Simulation summary

We ran MS-B86bl on ordered NbMo0.5W0.5PtAl5 (Fmm2) and found that its density of electronic states g(E) within roughly 0.4 eV on either side of the Fermi level is 0.434 states/eV per atom.